GGA-PBEsol predicts that Ac3In (space group Pm-3m) has a net spin moment of 0.0 μB per atom. r²SCAN gives F6Mg2NaRb (space group R3) a net spin moment of 0.0 μB per atom. r²SCAN predicts that CsF6KMg2 (space group Fm-3m) has a net spin moment of 0.0 μB per atom. GGA-PBEsol predicts that AlBa (space group Cmcm) has a net spin moment of 0.0 μB per atom. GGA-PBEsol gives CsCuSe (space group Cmcm) a net spin moment of 0.0 μB per atom. HSE predicts that BaO6PbSi2 (space group Fm-3m) has a net spin moment of 0.0 μB per atom. r²SCAN gives Ta3C2 (space group R-3m) a net spin moment of 0.0 μB per atom. r²SCAN+rVV10 predicts that AuCdLa (space group P-62m) has a net spin moment of 0.0 μB per atom. r²SCAN gives ScSe (space group P6_3/mmc) a net spin moment of 0.0 μB per atom. r²SCAN+rVV10 predicts that KO6TaW (space group Ima2) has a net spin moment of 0.0 μB per atom. r²SCAN+rVV10 gives CsTlI3 (space group R-3) a net spin moment of 0.0 μB per atom. r²SCAN predicts that Ca3Bi2Ge3O12 (space group Ia-3d) has a net spin moment of 0.0 μB per atom.